Simulation summary

r²SCAN run on H at an interstitial site in low-density amorphous InGaZnO₄, ρ = 4.75 g cm⁻³, hydroxyl on Ga and In (O–metal distances 1.87 and 2.21 Å in that order), charge +1, closest O to H outside the hydroxyl at 3.07 Å (remark: a learned potential made the glass; this method's wavenumbers just missed their lab check) finished: harmonic vibrational frequency of the O-H stretch = 3798 cm⁻¹, O-H bond length = 0.964 Å, Bader charge on H = 0.60 e
r²SCAN run on H interstitial in amorphous Ga-Zn-O (Ga:Zn = 5:1), q = +1, O–H group with O–Ga = 1.84, 1.95 Å and H···O = 1.92 Å to the next O (remark: a learned potential made the glass; this method's wavenumbers just missed their lab check) finished: harmonic vibrational frequency of the O-H stretch = 3517 cm⁻¹, O-H bond length = 0.977 Å, Bader charge on H = 0.62 e
r²SCAN run on H interstitial in amorphous In-Ga-O (In:Ga = 2:1), charge state q = -1, hydroxyl with r(O–In) = 2.17, 2.21, 2.34 Å and r(H···O) = 1.62 Å to the next O (remark: a learned potential made the glass; this method's wavenumbers just missed their lab check) finished: harmonic vibrational frequency of the O-H stretch = 2918 cm⁻¹, O-H bond length = 1.007 Å, Bader charge on H = 0.61 e
r²SCAN run on interstitial H in amorphous In-Ga-Zn oxide (In:Ga:Zn = 4:2:3), charge -1, as a hydroxyl whose O is bonded to In at 2.08 Å, In at 2.10 Å, with the next O 1.58 Å from H (remark: a learned potential made the glass; this method's wavenumbers just missed their lab check) finished: harmonic vibrational frequency of the O-H stretch = 2757 cm⁻¹, O-H bond length = 1.013 Å, Bader charge on H = 0.64 e
r²SCAN run on H interstitial in amorphous In-Ga-Zn-O (In:Ga:Zn = 3:2:1), q = +1, O–H group with O–In = 2.12, 2.26 Å and H···O = 1.8 Å to the next O (remark: a learned potential made the glass; this method's wavenumbers just missed their lab check) finished: harmonic vibrational frequency of the O-H stretch = 3466 cm⁻¹, O-H bond length = 0.976 Å, Bader charge on H = 0.59 e
r²SCAN run on interstitial H in amorphous Ga-Zn oxide (Ga:Zn = 1:2), charge +1, as a hydroxyl whose O is bonded to Zn at 2.04 Å, Zn at 2.05 Å, Zn at 2.12 Å, with the next O 1.89 Å from H (remark: a learned potential made the glass; this method's wavenumbers just missed their lab check) finished: harmonic vibrational frequency of the O-H stretch = 3449 cm⁻¹, O-H bond length = 0.979 Å, Bader charge on H = 0.58 e
r²SCAN run on H interstitial in amorphous In-Ga-Zn-O (In:Ga:Zn = 2:2:1), hydroxyl on Ga and In (O–metal distances 1.88 and 2.13 Å in that order), charge -1, closest O to H outside the hydroxyl at 2.03 Å (remark: a learned potential made the glass; this method's wavenumbers just missed their lab check) finished: harmonic vibrational frequency of the O-H stretch = 3630 cm⁻¹, O-H bond length = 0.972 Å, Bader charge on H = 0.61 e
r²SCAN run on H interstitial in amorphous In-Zn-O (In:Zn = 5:1), charge state q = +1, hydroxyl with r(O–In) = 2.10, 2.29, 2.38 Å and r(H···O) = 1.72 Å to the next O (remark: a learned potential made the glass; this method's wavenumbers just missed their lab check) finished: harmonic vibrational frequency of the O-H stretch = 3006 cm⁻¹, O-H bond length = 1.002 Å, Bader charge on H = 0.61 e
r²SCAN run on H interstitial in amorphous In-Ga-Zn-O (In:Ga:Zn = 2:1:2), charge state q = +1, hydroxyl with r(O–Zn) = 1.96, 1.96, 2.19 Å and r(H···O) = 1.99 Å to the next O (remark: a learned potential made the glass; this method's wavenumbers just missed their lab check) finished: harmonic vibrational frequency of the O-H stretch = 3489 cm⁻¹, O-H bond length = 0.978 Å, Bader charge on H = 0.60 e
r²SCAN run on H interstitial in amorphous In-Zn-O (In:Zn = 2:1), charge state q = +1, hydroxyl with r(O–In) = 2.18, 2.30, 2.63 Å and r(H···O) = 2.14 Å to the next O (remark: a learned potential made the glass; this method's wavenumbers just missed their lab check) finished: harmonic vibrational frequency of the O-H stretch = 3513 cm⁻¹, O-H bond length = 0.978 Å, Bader charge on H = 0.60 e
r²SCAN run on H interstitial in amorphous In-Ga-O (In:Ga = 1:1), hydroxyl on Ga and In (O–metal distances 1.94 and 2.22 Å in that order), charge +1, closest O to H outside the hydroxyl at 2.43 Å (remark: a learned potential made the glass; this method's wavenumbers just missed their lab check) finished: harmonic vibrational frequency of the O-H stretch = 3709 cm⁻¹, O-H bond length = 0.968 Å, Bader charge on H = 0.58 e
r²SCAN run on H interstitial in amorphous In-Ga-Zn-O (In:Ga:Zn = 1:3:2), charge -1, hydroxyl O bonded to Ga at 1.96 Å and Zn at 1.99 and 2.14 Å, next O at 1.61 Å from H (remark: a learned potential made the glass; this method's wavenumbers just missed their lab check) finished: harmonic vibrational frequency of the O-H stretch = 2708 cm⁻¹, O-H bond length = 1.017 Å, Bader charge on H = 0.63 e